Calculated properties

| Formula | System | Theory | Remark | E_vert(+1 → 0) − EV in 4H-SiC [eV] | E(q = 0, geometry of q = +1) − E(q = 0, relaxed geometry) [eV] | E_vert(0 → +1) − EV in 4H-SiC [eV] | E(q = +1, geometry of q = 0) − E(q = +1, relaxed geometry) [eV] | Configuration coordinate displacement ΔQ for the +1/0 transition [amu^½ Å] |
|---|---|---|---|---|---|---|---|---|
| C vacancy near the SiO₂/4H-SiC(112̄0) interface | 6.9 Å into the 4H-SiC from interface 1, at a site bonded to 4 Si | HSE06 hybrid DFT | one site in one model; this method missed its lab check | 2.31 | 0.69 | 0.90 | 0.73 | 2.4 |